Computed values

TbTiGe in I4/mmm | DFT-r2SCAN | bare plasma frequency ω_pl: 2.58 eV | Fermi velocity v_F (rms): 3.45 ×10⁵ m/s | bulk resistivity × electron mean free path: 27.7 ×10⁻¹⁶ Ω m² | lowest Drude plasma frequency: 1.82 eV | max. plasma freq.: 2.89 eV | product of resistivity and electron mean free path along the most favourable axis: 22.2 ×10⁻¹⁶ Ω m²
MnCoGe in P-62m | DFT-r2SCAN | Co quadrupolar coupling constant C_Q (absolute value): 40.2 MHz | highest pure quadrupole resonance frequency of cobalt: 8.25 MHz
In12Bi3Sb in P4/mmm | r²SCAN+rVV10 | Fermi-level DOS including spin-orbit effects: 0.46 per eV per atom
Al(SO4)(OH) in C2/c, #15 | DFT-r2SCAN | electron occupation of the 3p subshell per aluminum atom: 0.8 | Al 3p-band center vs. VBM (occupied states): -6.05 eV | electron occupation of the 1s subshell per hydrogen atom: 0.3 | H 1s-band center vs. VBM (occupied states): -5.49 eV | electron occupation of the 3p subshell per sulfur atom: 1.2 | S 3p-band center vs. VBM (occupied states): -6.86 eV